Relaxed structures from a DFT study of W substituting for Co at the Σ3 (112)[1-10] symmetric tilt grain boundary in fluorite CoSi2

They can include metastable forms and reference structures, such as a clean host or a free molecule. Learned potentials proposed many of the starting structures, and made any amorphous part.

A periodic cell (65 Co, 132 Si and 1 W atoms), relaxed in r2SCAN with the first 27 atoms held:
198
Lattice="11.276 0 0 0 9.2068 0 0 0 24.1439" pbc="T T T"
Si 0.94 2.665 0.966
Si 4.698 2.665 0.966
Si 8.457 2.665 0.966
Co 0.94 4.941 1.145
Co 4.698 4.941 1.145
Co 8.457 4.941 1.145
Si 0.94 7.253 1.174
Si 4.698 7.253 1.174
Si 8.457 7.253 1.174
Si 0.94 2.049 22.768
Si 4.698 2.049 22.768
Si 8.457 2.049 22.768
Si 0.94 6.707 22.861
Si 4.698 6.707 22.861
Si 8.457 6.707 22.861
Co 0.94 4.336 22.952
Co 4.698 4.336 22.952
Co 8.457 4.336 22.952
Si 2.819 5.311 23.992
Si 6.578 5.311 23.992
Si 10.336 5.311 23.992
Co 2.819 7.699 24.004
Co 6.578 7.699 24.004
Co 10.336 7.699 24.004
Si 2.819 0.884 24.141
Si 6.578 0.884 24.141
Si 10.336 0.884 24.141
Co 2.817 1.84 1.992
Co 6.577 1.844 1.994
Co 10.334 1.841 1.994
Si 2.816 8.712 2.093
Si 6.575 8.714 2.093
Si 10.332 8.712 2.094
Si 2.818 4.162 2.2
Si 6.577 4.166 2.203
Si 10.335 4.161 2.198
Si 0.933 1.107 3.171
Si 4.694 1.106 3.157
Si 8.451 1.112 3.181
Co 0.935 8.03 3.245
Co 4.696 8.031 3.248
Co 8.449 8.036 3.247
Si 0.936 5.692 3.265
Si 4.692 5.696 3.262
Si 8.448 5.696 3.265
Si 2.805 2.588 4.239
Si 6.566 2.592 4.244
Si 10.321 2.59 4.246
Co 2.815 4.903 4.342
Co 6.569 4.911 4.346
Co 10.329 4.906 4.336
Si 2.814 7.215 4.333
Si 6.575 7.222 4.349
Si 10.328 7.217 4.332
Co 0.926 1.827 5.333
Co 4.684 1.815 5.318
Co 8.437 1.835 5.349
Si 0.925 4.128 5.398
Si 4.695 4.135 5.405
Si 8.452 4.132 5.406
Si 0.932 8.727 5.418
Si 4.689 8.727 5.419
Si 8.443 8.731 5.424
Si 2.792 1.035 6.424
Si 10.319 1.049 6.418
Si 6.571 1.056 6.447
Si 2.824 5.654 6.486
Si 6.574 5.659 6.503
Si 10.338 5.664 6.491
Co 2.817 7.943 6.518
Co 6.562 7.962 6.535
Co 10.325 7.962 6.505
Si 4.665 2.537 7.433
Si 0.901 2.543 7.511
Si 8.437 2.565 7.534
Co 0.913 4.885 7.589
Co 4.707 4.854 7.616
Co 8.479 4.892 7.584
Si 0.916 7.18 7.58
Si 4.693 7.174 7.587
Si 8.451 7.184 7.597
Si 2.712 4.073 8.493
Co 2.782 1.755 8.599
Co 6.507 1.83 8.641
Co 10.313 1.758 8.605
Si 6.668 4.136 8.626
Si 10.32 4.067 8.649
Si 2.793 8.663 8.671
Si 6.575 8.697 8.681
Si 10.331 8.658 8.661
Si 4.671 0.877 9.641
Si 0.887 0.951 9.666
Si 8.442 1.011 9.668
Si 0.932 5.556 9.742
Si 4.838 5.729 9.714
Si 8.504 5.564 9.78
Co 0.947 7.877 9.835
Co 8.46 7.943 9.83
W 4.534 3.345 9.95
Co 4.665 7.897 9.9
Si 10.326 7.073 10.74
Si 6.737 2.421 10.827
Si 10.323 2.412 10.753
Co 10.412 4.763 10.844
Si 2.789 6.981 10.776
Si 6.629 7.103 10.777
Si 2.682 2.133 10.88
Co 6.65 4.799 10.87
Co 4.751 1.422 11.97
Co 0.879 1.466 11.972
Co 8.489 1.519 11.976
Si 8.517 3.915 11.957
Si 0.816 3.807 12.071
Si 0.896 8.348 12.058
Si 4.769 8.335 12.111
Si 8.484 8.372 12.07
Si 4.902 3.732 12.307
Co 2.841 4.319 13.013
Si 2.831 6.65 13.131
Si 10.335 6.664 13.136
Si 6.608 6.645 13.161
Si 2.837 2.003 13.262
Si 6.61 2.07 13.3
Si 10.338 2.108 13.286
Co 10.302 4.415 13.332
Co 6.689 4.402 13.361
Co 0.954 7.458 14.12
Co 4.705 7.45 14.146
Co 8.471 7.5 14.14
Si 0.923 0.571 14.193
Si 4.73 0.558 14.203
Si 8.473 0.593 14.2
Si 0.988 5.134 14.239
Si 4.705 5.157 14.279
Si 8.5 5.185 14.393
Co 2.827 1.262 15.318
Si 2.831 3.595 15.269
Si 2.825 8.181 15.303
Si 6.586 8.177 15.318
Si 10.359 8.182 15.311
Co 6.592 1.256 15.361
Co 10.342 1.261 15.357
Si 6.614 3.576 15.434
Si 10.336 3.579 15.409
Si 0.955 6.662 16.349
Si 0.958 2.04 16.433
Si 4.699 2.035 16.439
Co 4.679 4.347 16.394
Co 0.987 4.354 16.381
Si 4.703 6.662 16.369
Si 8.47 6.681 16.388
Si 8.47 2.041 16.466
Co 8.477 4.359 16.513
Si 2.827 0.498 17.487
Si 6.584 0.488 17.516
Si 10.345 0.492 17.511
Si 2.829 5.098 17.512
Si 6.558 5.091 17.523
Si 10.39 5.096 17.518
Co 2.826 7.4 17.453
Co 6.579 7.392 17.468
Co 10.357 7.397 17.463
Si 0.954 8.162 18.543
Si 4.701 8.161 18.543
Si 8.468 8.151 18.546
Co 8.463 1.239 18.619
Co 0.951 1.256 18.599
Co 4.7 1.253 18.603
Si 8.463 3.532 18.63
Si 0.953 3.558 18.56
Si 4.698 3.554 18.568
Si 2.823 6.595 19.615
Si 6.581 6.588 19.626
Si 10.345 6.592 19.622
Si 2.824 2.001 19.696
Si 6.577 1.993 19.699
Si 10.348 1.996 19.696
Co 2.823 4.291 19.678
Co 6.573 4.283 19.687
Co 10.354 4.287 19.682
Si 8.461 0.449 20.74
Si 0.945 0.457 20.727
Si 4.699 0.456 20.73
Si 8.463 5.057 20.75
Co 8.463 7.348 20.7
Co 0.946 7.357 20.701
Co 4.702 7.354 20.7
Si 0.949 5.063 20.752
Si 4.697 5.06 20.752
Si 2.824 8.122 21.73
Si 6.582 8.118 21.728
Si 10.341 8.12 21.729
Si 2.82 3.585 21.834
Si 6.577 3.584 21.84
Si 10.341 3.585 21.837
Co 2.82 1.189 21.912
Co 6.578 1.184 21.915
Co 10.339 1.187 21.913

A periodic cell (66 Co and 132 Si atoms), relaxed in r2SCAN with the first 27 atoms held:
198
Lattice="11.276 0 0 0 9.2068 0 0 0 24.1439" pbc="T T T"
Si 0.94 2.665 0.966
Si 4.698 2.665 0.966
Si 8.457 2.665 0.966
Co 0.94 4.941 1.145
Co 4.698 4.941 1.145
Co 8.457 4.941 1.145
Si 0.94 7.253 1.174
Si 4.698 7.253 1.174
Si 8.457 7.253 1.174
Si 0.94 2.049 22.768
Si 4.698 2.049 22.768
Si 8.457 2.049 22.768
Si 0.94 6.707 22.861
Si 4.698 6.707 22.861
Si 8.457 6.707 22.861
Co 0.94 4.336 22.952
Co 4.698 4.336 22.952
Co 8.457 4.336 22.952
Si 2.819 5.311 23.992
Si 6.578 5.311 23.992
Si 10.336 5.311 23.992
Co 2.819 7.699 24.004
Co 6.578 7.699 24.004
Co 10.336 7.699 24.004
Si 2.819 0.884 24.141
Si 6.578 0.884 24.141
Si 10.336 0.884 24.141
Co 2.816 1.827 1.992
Co 6.581 1.829 1.994
Co 10.336 1.827 2
Si 2.817 8.695 2.104
Si 6.579 8.695 2.102
Si 10.336 8.695 2.104
Si 2.818 4.144 2.206
Si 6.577 4.145 2.207
Si 10.338 4.141 2.204
Si 4.698 1.075 3.147
Si 0.94 1.079 3.179
Si 8.457 1.078 3.178
Si 0.948 5.654 3.277
Si 4.696 5.655 3.273
Si 8.454 5.652 3.281
Co 0.939 8 3.257
Co 4.699 7.998 3.257
Co 8.455 8.001 3.258
Si 2.818 2.53 4.254
Si 6.574 2.529 4.257
Si 10.339 2.53 4.268
Si 2.819 7.16 4.342
Si 6.58 7.161 4.347
Si 10.335 7.161 4.344
Co 2.826 4.848 4.36
Co 6.567 4.849 4.364
Co 10.345 4.849 4.354
Co 4.695 1.72 5.319
Co 0.949 1.741 5.365
Co 8.449 1.742 5.363
Si 0.943 4.046 5.421
Si 4.697 4.036 5.419
Si 8.461 4.042 5.395
Si 0.949 8.639 5.453
Si 4.696 8.633 5.45
Si 8.454 8.635 5.455
Si 6.577 0.944 6.448
Si 10.336 0.96 6.439
Si 2.819 0.943 6.46
Si 2.832 5.543 6.523
Si 6.568 5.54 6.537
Si 10.364 5.565 6.523
Co 2.828 7.843 6.542
Co 6.564 7.844 6.544
Co 10.344 7.867 6.533
Si 4.698 2.392 7.461
Si 0.942 2.427 7.558
Si 8.457 2.439 7.563
Co 0.951 4.751 7.623
Co 8.491 4.762 7.567
Si 4.698 7.031 7.612
Si 0.935 7.061 7.613
Si 8.461 7.063 7.603
Co 4.686 4.674 7.667
Co 10.343 1.632 8.64
Si 2.76 3.952 8.615
Si 6.668 3.975 8.601
Co 2.863 1.665 8.678
Co 6.516 1.661 8.663
Si 10.329 3.961 8.654
Si 6.558 8.539 8.706
Si 10.339 8.54 8.701
Si 2.814 8.551 8.704
Si 0.919 0.845 9.745
Si 8.462 0.886 9.737
Si 4.718 0.733 9.767
Co 4.599 3.168 9.849
Si 0.943 5.442 9.783
Si 4.737 5.488 9.751
Si 8.463 5.452 9.759
Co 8.439 7.804 9.83
Co 4.648 7.693 9.872
Co 0.961 7.754 9.855
Si 2.797 2.072 10.832
Si 6.694 2.307 10.802
Si 10.334 2.356 10.764
Co 6.545 4.629 10.755
Co 10.359 4.701 10.815
Si 2.789 6.846 10.829
Si 6.596 6.949 10.784
Si 10.319 6.997 10.757
Co 4.739 1.548 11.926
Si 8.454 3.895 11.93
Co 8.5 1.533 12.002
Co 0.942 1.574 11.98
Si 0.919 8.443 12.023
Si 4.724 8.427 12.022
Si 8.479 8.399 12.035
Si 0.832 3.885 12.062
Si 4.761 3.862 12.117
Co 2.804 4.563 13.051
Si 2.837 2.238 13.232
Si 2.805 6.832 13.201
Si 6.58 6.802 13.202
Si 10.322 6.79 13.174
Si 6.598 2.204 13.269
Si 10.344 2.198 13.277
Co 6.616 4.525 13.269
Co 10.258 4.516 13.294
Co 0.924 7.608 14.139
Co 4.689 7.62 14.139
Si 0.935 0.703 14.181
Si 4.711 0.708 14.161
Si 8.465 0.682 14.198
Si 0.918 5.264 14.24
Si 4.692 5.284 14.243
Co 8.454 7.591 14.166
Si 8.439 5.265 14.348
Co 2.83 1.418 15.29
Co 6.577 1.369 15.335
Si 2.81 3.748 15.264
Si 2.808 8.325 15.312
Si 6.575 8.292 15.324
Si 10.332 8.29 15.325
Co 10.341 1.366 15.354
Si 6.583 3.695 15.367
Si 10.321 3.687 15.379
Si 0.937 6.766 16.348
Si 4.688 6.77 16.349
Si 0.951 2.144 16.425
Si 4.699 2.146 16.427
Si 8.457 2.128 16.448
Co 0.955 4.458 16.386
Co 4.673 4.461 16.378
Si 8.452 6.757 16.385
Co 8.449 4.439 16.477
Si 2.82 0.597 17.461
Si 6.574 0.575 17.492
Si 10.335 0.57 17.502
Si 2.816 5.186 17.504
Si 6.551 5.172 17.512
Si 10.354 5.171 17.514
Co 2.814 7.496 17.45
Co 6.565 7.476 17.469
Co 10.339 7.474 17.472
Si 0.941 3.629 18.55
Si 4.691 3.631 18.547
Si 0.941 8.229 18.547
Si 4.69 8.231 18.545
Co 0.945 1.324 18.589
Co 4.693 1.326 18.59
Co 8.454 1.306 18.607
Si 8.454 3.603 18.601
Si 8.452 8.216 18.551
Si 6.573 6.643 19.617
Si 10.336 6.641 19.618
Si 2.817 6.652 19.604
Si 6.572 2.045 19.694
Si 10.34 2.045 19.692
Si 2.819 2.053 19.693
Co 2.817 4.345 19.67
Co 6.566 4.336 19.678
Co 10.342 4.335 19.679
Si 0.942 0.494 20.713
Si 4.696 0.495 20.714
Si 8.457 0.485 20.725
Co 0.94 7.39 20.702
Co 4.695 7.391 20.701
Co 8.455 7.383 20.703
Si 0.942 5.096 20.753
Si 4.692 5.096 20.753
Si 8.455 5.091 20.752
Si 2.818 8.147 21.734
Si 6.576 8.144 21.734
Si 10.337 8.144 21.734
Si 2.819 3.606 21.823
Si 6.576 3.604 21.829
Si 10.338 3.603 21.829
Co 2.819 1.211 21.905
Co 6.577 1.208 21.906
Co 10.337 1.207 21.905

A periodic cell (65 Co, 132 Si and 1 W atoms), relaxed in r2SCAN with the first 27 atoms held:
198
Lattice="11.276 0 0 0 9.2068 0 0 0 24.1439" pbc="T T T"
Si 0.94 2.665 0.966
Si 4.698 2.665 0.966
Si 8.457 2.665 0.966
Co 0.94 4.941 1.145
Co 4.698 4.941 1.145
Co 8.457 4.941 1.145
Si 0.94 7.253 1.174
Si 4.698 7.253 1.174
Si 8.457 7.253 1.174
Si 0.94 2.049 22.768
Si 4.698 2.049 22.768
Si 8.457 2.049 22.768
Si 0.94 6.707 22.861
Si 4.698 6.707 22.861
Si 8.457 6.707 22.861
Co 0.94 4.336 22.952
Co 4.698 4.336 22.952
Co 8.457 4.336 22.952
Si 2.819 5.311 23.992
Si 6.578 5.311 23.992
Si 10.336 5.311 23.992
Co 2.819 7.699 24.004
Co 6.578 7.699 24.004
Co 10.336 7.699 24.004
Si 2.819 0.884 24.141
Si 6.578 0.884 24.141
Si 10.336 0.884 24.141
Co 2.819 1.843 1.994
Co 6.577 1.844 1.994
Co 10.336 1.846 1.993
Si 2.816 8.715 2.091
Si 6.577 8.714 2.09
Si 10.334 8.716 2.09
Si 2.818 4.163 2.2
Si 6.577 4.164 2.201
Si 10.336 4.166 2.202
Si 0.937 1.113 3.174
Si 4.696 1.11 3.17
Si 8.456 1.114 3.173
Co 0.935 8.037 3.241
Co 4.696 8.037 3.24
Co 8.456 8.038 3.24
Si 0.936 5.699 3.266
Si 4.696 5.697 3.265
Si 8.455 5.699 3.267
Si 2.815 2.596 4.243
Si 6.576 2.597 4.243
Si 10.336 2.599 4.243
Co 2.815 4.91 4.338
Co 6.575 4.91 4.34
Co 10.334 4.913 4.343
Si 2.814 7.217 4.326
Si 6.576 7.218 4.327
Si 10.332 7.222 4.335
Co 0.936 1.84 5.335
Co 4.693 1.833 5.329
Co 8.458 1.842 5.332
Si 0.937 4.14 5.409
Si 4.694 4.132 5.4
Si 8.454 4.142 5.41
Si 0.93 8.742 5.413
Si 4.694 8.739 5.413
Si 8.455 8.743 5.412
Si 2.814 1.058 6.421
Si 6.574 1.057 6.409
Si 10.334 1.065 6.426
Si 2.81 5.658 6.504
Si 6.572 5.66 6.504
Si 10.33 5.667 6.509
Co 2.81 7.96 6.489
Co 6.577 7.959 6.493
Co 10.328 7.967 6.506
Si 0.935 2.588 7.517
Si 4.688 2.576 7.513
Si 8.456 2.595 7.51
Co 0.931 4.891 7.596
Co 4.691 4.876 7.585
Co 8.452 4.9 7.598
Si 0.933 7.187 7.579
Si 4.691 7.174 7.552
Si 8.45 7.195 7.595
Co 2.809 1.798 8.594
Co 6.575 1.8 8.57
Co 10.335 1.813 8.601
Si 2.806 8.701 8.63
Si 6.568 8.701 8.632
Si 10.326 8.713 8.644
Si 2.809 4.101 8.658
Si 6.573 4.105 8.652
Si 10.328 4.114 8.668
Si 4.696 0.995 9.63
Si 8.453 1.046 9.621
Si 0.933 1.03 9.652
Si 4.691 5.558 9.742
Co 4.684 7.899 9.749
Si 0.925 5.564 9.759
Si 8.444 5.577 9.758
Co 0.927 7.942 9.793
Co 8.439 7.971 9.825
Si 2.822 2.435 10.732
Si 6.584 2.444 10.695
Si 2.804 7.09 10.676
Si 6.561 7.091 10.697
Si 10.322 7.107 10.684
Si 10.335 2.471 10.751
Co 2.811 4.798 10.879
Co 6.573 4.797 10.872
Co 10.314 4.824 10.886
Co 0.904 1.509 11.932
Co 4.739 1.473 11.86
Co 8.505 1.472 11.904
Si 4.693 3.844 11.851
Si 0.922 3.88 11.939
Si 4.699 8.331 11.949
Si 8.424 3.853 11.977
Si 0.866 8.328 12.01
Si 8.469 8.318 12.051
Si 2.773 6.534 13.022
Si 10.321 6.575 13.046
Si 2.743 1.787 13.143
Si 6.724 1.936 13.135
Si 6.571 6.568 13.064
Si 10.323 2.005 13.239
Co 2.772 4.295 13.279
Co 6.549 4.32 13.304
Co 10.319 4.312 13.253
Si 4.835 0.388 14.025
Si 0.941 0.497 14.137
Co 0.926 7.41 14.073
Co 4.639 7.446 14.069
Co 8.448 7.392 14.086
Si 8.508 0.503 14.178
W 4.65 2.774 14.259
Si 0.903 5.098 14.286
Si 8.457 5.08 14.3
Si 4.665 5.254 14.295
Si 2.775 8.12 15.232
Co 6.619 1.212 15.306
Co 10.406 1.196 15.326
Si 6.596 8.117 15.279
Si 10.322 8.104 15.279
Si 10.333 3.54 15.358
Si 6.71 3.583 15.457
Si 2.713 3.659 15.453
Si 0.917 6.62 16.34
Si 8.465 6.627 16.348
Si 0.94 2.009 16.45
Si 8.504 1.983 16.435
Co 4.71 4.338 16.44
Si 4.704 6.643 16.364
Co 0.921 4.305 16.463
Co 8.503 4.319 16.473
Si 4.782 2.003 16.568
Co 2.807 7.437 17.382
Co 6.58 7.37 17.44
Co 10.336 7.376 17.443
Si 2.801 0.504 17.454
Si 6.611 0.454 17.494
Si 10.335 0.462 17.51
Si 2.827 5.123 17.526
Si 6.59 5.076 17.537
Si 10.349 5.08 17.542
Si 0.934 8.139 18.541
Si 4.699 8.127 18.538
Si 8.459 8.132 18.537
Co 0.953 1.236 18.59
Co 4.673 1.218 18.591
Co 8.459 1.229 18.601
Si 0.925 3.54 18.624
Si 8.464 3.528 18.623
Si 4.707 3.561 18.61
Si 2.817 6.613 19.59
Si 6.581 6.583 19.617
Si 10.339 6.588 19.62
Si 2.816 2 19.711
Si 6.573 1.978 19.693
Si 10.341 1.988 19.69
Co 2.822 4.301 19.676
Co 6.576 4.274 19.696
Co 10.338 4.284 19.706
Si 0.944 0.449 20.726
Si 4.697 0.445 20.731
Si 8.459 0.447 20.733
Co 4.696 7.344 20.688
Co 8.459 7.35 20.697
Co 0.945 7.351 20.692
Si 0.942 5.062 20.757
Si 4.699 5.059 20.759
Si 8.455 5.056 20.757
Si 2.822 8.114 21.731
Si 6.577 8.113 21.726
Si 10.341 8.117 21.729
Si 2.819 3.588 21.836
Si 6.58 3.58 21.846
Si 10.336 3.582 21.848
Co 2.821 1.185 21.91
Co 6.575 1.182 21.908
Co 10.34 1.187 21.906

A periodic cell (65 Co, 132 Si and 1 W atoms), relaxed in r2SCAN with the first 27 atoms held:
198
Lattice="11.276 0 0 0 9.2068 0 0 0 24.1439" pbc="T T T"
Si 0.94 2.665 0.966
Si 4.698 2.665 0.966
Si 8.457 2.665 0.966
Co 0.94 4.941 1.145
Co 4.698 4.941 1.145
Co 8.457 4.941 1.145
Si 0.94 7.253 1.174
Si 4.698 7.253 1.174
Si 8.457 7.253 1.174
Si 0.94 2.049 22.768
Si 4.698 2.049 22.768
Si 8.457 2.049 22.768
Si 0.94 6.707 22.861
Si 4.698 6.707 22.861
Si 8.457 6.707 22.861
Co 0.94 4.336 22.952
Co 4.698 4.336 22.952
Co 8.457 4.336 22.952
Si 2.819 5.311 23.992
Si 6.578 5.311 23.992
Si 10.336 5.311 23.992
Co 2.819 7.699 24.004
Co 6.578 7.699 24.004
Co 10.336 7.699 24.004
Si 2.819 0.884 24.141
Si 6.578 0.884 24.141
Si 10.336 0.884 24.141
Co 2.819 1.849 1.999
Co 6.575 1.844 2.001
Co 10.343 1.846 2.004
Si 2.82 8.715 2.083
Si 6.578 8.715 2.088
Si 10.34 8.717 2.089
Si 2.82 4.175 2.206
Si 6.579 4.167 2.199
Si 10.336 4.169 2.201
Si 0.944 1.123 3.2
Si 4.695 1.115 3.182
Si 8.459 1.119 3.175
Co 0.944 8.046 3.246
Co 4.698 8.037 3.242
Co 8.458 8.045 3.241
Si 0.944 5.71 3.262
Si 4.697 5.707 3.256
Si 8.456 5.704 3.263
Si 2.818 2.615 4.229
Si 6.575 2.599 4.246
Si 10.351 2.61 4.256
Co 6.573 4.917 4.335
Co 10.339 4.93 4.335
Si 6.582 7.229 4.327
Si 10.338 7.237 4.331
Co 2.822 4.938 4.352
Si 2.819 7.251 4.354
Co 8.466 1.852 5.335
Co 4.674 1.839 5.352
Co 0.964 1.865 5.377
Si 0.931 4.169 5.396
Si 4.706 4.174 5.402
Si 8.46 4.151 5.391
Si 4.705 8.742 5.397
Si 0.94 8.757 5.406
Si 8.465 8.751 5.411
Si 6.615 1.062 6.424
Si 10.337 1.083 6.429
Si 2.808 1.091 6.465
Si 2.827 5.711 6.496
Si 6.578 5.674 6.493
Si 10.357 5.689 6.494
Co 2.822 8.024 6.548
Co 6.578 7.97 6.501
Co 10.344 7.987 6.505
Si 4.784 2.573 7.4
Si 0.962 2.593 7.546
Si 8.503 2.595 7.521
Co 0.935 4.886 7.599
Co 4.699 4.888 7.614
Co 8.489 4.921 7.568
Si 0.927 7.199 7.591
Si 4.711 7.185 7.567
Si 8.469 7.21 7.581
Co 6.638 1.817 8.604
Co 10.386 1.827 8.625
Si 6.69 4.16 8.6
Si 6.613 8.71 8.637
Si 10.323 4.138 8.678
Si 2.721 4.276 8.655
Si 2.792 8.747 8.673
Si 10.328 8.722 8.651
Si 4.801 0.869 9.736
Si 8.501 1.034 9.677
Si 0.974 1.066 9.661
W 4.616 3.214 9.761
Si 0.905 5.636 9.787
Si 8.454 5.602 9.764
Si 4.68 5.728 9.763
Co 0.929 7.995 9.804
Co 4.67 7.954 9.794
Co 8.452 7.957 9.807
Si 6.584 7.12 10.717
Si 10.327 7.146 10.709
Si 2.786 7.156 10.741
Si 6.734 2.42 10.828
Si 10.312 2.481 10.794
Co 6.554 4.822 10.839
Si 2.647 2.483 10.939
Co 2.782 4.904 10.903
Co 10.315 4.852 10.88
Co 0.906 1.525 11.955
Co 4.715 1.514 12.001
Co 8.476 1.538 11.982
Si 8.439 3.94 11.964
Si 0.879 3.954 11.976
Si 8.452 8.39 12.039
Si 0.936 8.367 12.056
Si 4.695 8.387 12.057
Si 4.712 3.864 12.17
Si 2.803 6.596 13.09
Si 6.562 6.646 13.095
Si 10.324 6.64 13.073
Si 2.825 2.01 13.313
Si 6.573 2.069 13.289
Si 10.341 2.062 13.272
Co 2.789 4.318 13.261
Co 6.578 4.392 13.291
Co 10.311 4.38 13.276
Co 0.929 7.427 14.095
Co 4.677 7.433 14.1
Co 8.447 7.454 14.085
Si 0.923 0.546 14.18
Si 4.697 0.543 14.188
Si 8.45 0.567 14.177
Si 0.918 5.101 14.322
Si 4.671 5.128 14.329
Si 8.455 5.125 14.328
Co 6.572 1.233 15.34
Co 10.331 1.23 15.334
Si 2.804 8.138 15.292
Si 6.568 8.152 15.281
Si 10.328 8.151 15.285
Co 2.802 1.211 15.351
Si 2.798 3.547 15.382
Si 6.577 3.565 15.387
Si 10.324 3.561 15.376
Si 0.93 6.642 16.347
Si 8.448 6.652 16.343
Si 0.928 2.014 16.447
Si 4.688 2.01 16.44
Si 8.452 2.02 16.442
Co 4.684 4.322 16.443
Si 4.688 6.644 16.353
Co 0.927 4.325 16.456
Co 8.452 4.334 16.46
Co 2.81 7.37 17.449
Co 6.569 7.378 17.44
Co 10.328 7.379 17.442
Si 2.812 0.466 17.508
Si 6.571 0.473 17.5
Si 10.329 0.475 17.498
Si 2.809 5.071 17.52
Si 6.565 5.075 17.519
Si 10.329 5.079 17.524
Si 0.931 8.136 18.533
Si 4.691 8.138 18.532
Si 8.449 8.138 18.532
Co 0.932 1.227 18.607
Co 4.692 1.229 18.604
Co 8.45 1.23 18.603
Si 0.933 3.526 18.602
Si 4.692 3.528 18.597
Si 8.451 3.529 18.603
Si 2.816 6.579 19.618
Si 6.575 6.583 19.612
Si 10.333 6.584 19.613
Si 2.813 1.983 19.695
Si 6.572 1.985 19.694
Si 10.33 1.985 19.694
Co 2.815 4.274 19.689
Co 6.571 4.277 19.687
Co 10.332 4.277 19.69
Si 0.938 0.445 20.735
Si 4.698 0.446 20.733
Si 8.456 0.446 20.732
Co 0.937 7.346 20.695
Co 4.697 7.346 20.694
Co 8.454 7.346 20.695
Si 0.936 5.054 20.751
Si 4.694 5.054 20.751
Si 8.451 5.054 20.751
Si 2.818 8.114 21.725
Si 6.576 8.114 21.725
Si 10.335 8.115 21.725
Si 2.818 3.58 21.84
Si 6.577 3.581 21.84
Si 10.336 3.58 21.841
Co 2.819 1.183 21.913
Co 6.578 1.183 21.913
Co 10.336 1.184 21.913
